First-principles data

Hf0.5Zr0.5O2 in space group Pca2₁ (No. 29), biaxially strained (-2%) (001) film, single Hf16Zr16O64 SQS, coherent polarization reversal through the tetragonal structure by LDA (remark: not checked against measurements) => polarization reversal barrier 57.0 meV per formula unit, spontaneous polarization Ps (half the switched charge along c) 62.1 μC/cm²
calcium- and zirconium-codoped wurtzite AlN, with 8.33% and 8.33% of cation sites occupied, respectively, fully relaxed, one Al40Ca4Zr4N48 SQS, lowest unconstrained polarization switching pathway found for 48 f.u. by r2SCAN (remark: not checked against measurements) => polarization reversal barrier 68.6 meV per formula unit
Hf0.5Zr0.5O2:Y (Pca2₁, 6.25% cation-site substitution, 1.56% of O sites vacant for charge balance), at zero stress, one Hf15Zr15Y2O63 SQS realization, spatially uniform switching, roles of polar and spacer layers exchanged by PBEsol (remark: not checked against measurements) => polarization reversal barrier 46.1 meV per formula unit, energy difference between the reversed and initial states at fixed dopant positions 16.9 meV per formula unit, spontaneous polarization Ps (half the switched charge along c) 49.0 μC/cm²
zinc- and hafnium-codoped wurtzite AlN, with 4.17% and 4.17% of cation sites occupied, respectively, zero external stress, single Al44Zn2Hf2N48 SQS cell, concerted ferroelectric switching via layered hexagonal geometry by r2SCAN+rVV10 (remark: not checked against measurements) => polarization reversal barrier 207.9 meV per formula unit, energy difference between the reversed and initial states at fixed dopant positions 3.0 meV per formula unit, spontaneous polarization Ps (half the switched charge along c) 131.5 μC/cm²
Si-doped wurtzite AlN with Si on 18.8% of cation sites and charge-compensating vacancies on 6.25% of cation sites, zero external stress, single Al36Si9N48 SQS cell, concerted ferroelectric switching via layered hexagonal geometry by HSE06 on r2SCAN+rVV10 geometries (remark: not checked against measurements) => polarization reversal barrier 228.7 meV per formula unit
wurtzite AlN alloyed with Lu at 33.3% of the cation sites, (0001) thin film, in-plane biaxial strain +2%, one Al32Lu16N48 quasirandom supercell, homogeneous ferroelectric switching along the path through the planar h-BN-like configuration by LDA (remark: not checked against measurements) => polarization reversal barrier 166.5 meV per formula unit, energy difference between the reversed and initial states at fixed dopant positions 1.6 meV per formula unit, spontaneous polarization Ps (half the switched charge along c) 95.4 μC/cm²
polar orthorhombic (Pca21) ZrO2 with La on 6.25% of the cation sites, Ti on 3.12% of the cation sites and compensating vacancies on 1.56% of the O sites, stress-free, one quasi-random Zr29La2TiO63 cell, lowest unconstrained path found for polarization reversal in 32 formula units by r2SCAN (remark: not checked against measurements) => polarization reversal barrier 12.8 meV per formula unit
wurtzite Al0.67Sc0.33N alloyed with Ga at 8.33% of the cation sites, (0001) film, in-plane biaxial strain +2%, a single quasi-random Al28Sc16Ga4N48 configuration, best (lowest) unconstrained path found for reversing P in 48 f.u. by r2SCAN+rVV10 (remark: not checked against measurements) => polarization reversal barrier 58.3 meV per formula unit
wurtzite Al0.75Sc0.25N alloyed with Y at 16.7% of the cation sites, (0001) film, in-plane biaxial strain +3%, a single quasi-random Al28Sc12Y8N48 configuration, best (lowest) unconstrained path found for reversing P in 48 f.u. by r2SCAN (remark: not checked against measurements) => polarization reversal barrier 32.0 meV per formula unit
wurtzite AlN with Gd on 33.3% of the cation sites, (0001) film at +3% biaxial strain, one quasi-random Al32Gd16N48 cell, lowest unconstrained path found for polarization reversal in 48 formula units by r2SCAN+rVV10 (remark: not checked against measurements) => polarization reversal barrier 32.4 meV per formula unit
Hf0.5Zr0.5O2:Mg (Pca2₁, 3.12% cation-site substitution, 1.56% of O sites vacant for charge balance), (111) film, +1% biaxial strain, Zr16Hf15MgO63 SQS cell, homogeneous polarization switching via Pbcm with O crossing the cation planes by HSE06 on r2SCAN+rVV10 geometries (remark: not checked against measurements) => polarization reversal barrier 176.0 meV per formula unit
wurtzite GaN alloyed with Dy at 33.3% of the cation sites, fully relaxed, one Ga32Dy16N48 SQS, lowest unconstrained polarization switching pathway found for 48 f.u. by LDA (remark: not checked against measurements) => polarization reversal barrier 60.5 meV per formula unit
wurtzite GaN alloyed with B at 2.08% of the cation sites, zero external stress, single Ga47BN48 SQS cell, concerted ferroelectric switching via layered hexagonal geometry by r2SCAN (remark: not checked against measurements) => polarization reversal barrier 483.8 meV per formula unit, energy difference between the reversed and initial states at fixed dopant positions 0.0 meV per formula unit
polar orthorhombic (Pca21) Hf0.5Zr0.5O2 with Ce on 6.25% of the cation sites, (111) film at +2% biaxial strain, one quasi-random Hf15Zr15Ce2O64 cell, uniform polarization reversal through the tetragonal structure by r2SCAN+rVV10 (remark: not checked against measurements; the tetragonal structure is distorted) => polarization reversal barrier 36.2 meV per formula unit, energy difference between the reversed and initial states at fixed dopant positions -4.3 meV per formula unit, spontaneous polarization Ps (half the switched charge along c) 45.7 μC/cm², spontaneous polarisation normal to the film surface, Ps,⊥ 26.0 μC/cm²
Sn-doped, O-deficient polar orthorhombic Pca2_1 HfO2 with Sn on 6.25% of cation sites and uncompensated vacancies on 1.56% of O sites, zero pressure, single Hf30Sn2O63 SQS realization, uniform (no nucleation or domain walls) switching via Pbcm with through-plane O displacement past the cations by PBEsol (remark: not checked against measurements) => polarization reversal barrier 156.8 meV per formula unit, energy difference between the reversed and initial states at fixed dopant positions 0.1 meV per formula unit, spontaneous polarization Ps (half the switched charge along c) 67.9 μC/cm²
wurtzite Al0.67Sc0.33N alloyed with La at 12.5% of the cation sites, zero external stress, single Al26Sc16La6N48 SQS cell, concerted ferroelectric switching via layered hexagonal geometry by r2SCAN (remark: not checked against measurements) => polarization reversal barrier 144.3 meV per formula unit, energy difference between the reversed and initial states at fixed dopant positions 21.2 meV per formula unit, spontaneous polarization Ps (half the switched charge along c) 101.1 μC/cm²